DFT results

r2SCAN run on a-In–Ga–Zn–O with cation ratio In:Ga:Zn = 2:3:1, O atom (bonded to 2 In and 1 Ga; to 2 In and 2 Ga without the defect; 2.02 Å from the defect) at an O vacancy (charge 0; the missing O was bonded to 1 In, 1 Ga and 2 Zn; nearest metals Ga at 1.3 Å, Zn at 1.8 Å, Zn at 1.9 Å, In at 2.4 Å and In at 3.3 Å) (remark: such values missed their lab check; a learned potential made the glass) finished: C_Q (e²qQ/h) of ¹⁷O = 4.26 MHz, electric field gradient asymmetry parameter = 0.61
transition-state theory with Eckart tunneling on r²SCAN-D4//ωB97X-D3(BJ) run on the gas-phase abstraction GeCl2 + SiCl3 → GeCl + SiCl4 (remark: overstated, as the saddle lies below the reactants) finished: log10 k at 100 °C (high-pressure limit, k in cm³ molecule⁻¹ s⁻¹) = -10.8, log10 k at 200 °C (high-pressure limit, k in cm³ molecule⁻¹ s⁻¹) = -11.7, log10 k at 300 °C (high-pressure limit, k in cm³ molecule⁻¹ s⁻¹) = -12.3, log10 k at 400 °C (high-pressure limit, k in cm³ molecule⁻¹ s⁻¹) = -12.6